According to r2SCAN, Ti2NiPtCu2Al2 [P-4m2] has an elastic tensor component C11 of 279 GPa, an elastic tensor component C12 of 76.4 GPa, an elastic tensor component C13 of 157 GPa, an elastic tensor component C33 of 207 GPa, an elastic tensor component C44 of 106 GPa and an elastic tensor component C66 of 26.3 GPa.
According to r2SCAN, LaYNi2Ge2 [P-3m1] has a size of the Ge NMR quadrupolar coupling CQ of 16.5 MHz and a highest ν_NQR(Ge) of 2.74 MHz.
At the r2SCAN level, La2Pd4AuSn3 [P-4m2] shows an unscreened free-carrier plasma energy ħω_p of 4.19 eV, a minimum Drude plasma frequency over polarization directions of 3.15 eV, a lowest volume plasmon energy Ep of 11.40 eV, a plasmonic FOM (−Re ε/Im ε) at 633 nm of 0.27, a solar absorptivity of the opaque material of 41 % and a visible transmittance T_vis at a film thickness of 10 nm of 37 %.
According to r2SCAN, CrNi2Ru [Pmmn] has an average QTAIM atomic volume of Cr of 9.6 Å³, an average QTAIM atomic volume of Ni of 11.2 Å³ and an average QTAIM atomic volume of Ru of 15.1 Å³.
According to r2SCAN, MgPdPtCu [F-43m] has a 450 nm reflectance of 53 %, a 550 nm reflectance of 59 %, a 633 nm reflectance of 63 % and a 650 nm reflectance of 64 %.
According to r2SCAN+SOC, AgGeCl3 [R3c] has a spin-orbit-induced spin splitting in the valence band of 0.00 meV and a spin splitting of the conduction band of 17 meV.
At the r2SCAN level, BaPdCuSi [R3m] shows an average QTAIM atomic volume of Ba of 28.7 Å³, an average QTAIM atomic volume of Pd of 22.4 Å³, an average QTAIM atomic volume of Cu of 16.6 Å³ and an average QTAIM atomic volume of Si of 21.0 Å³.
According to HSE06, BaZn2F7 [P21/c] has a computed smallest valence-to-conduction band separation at the same k-point of 0.23 eV.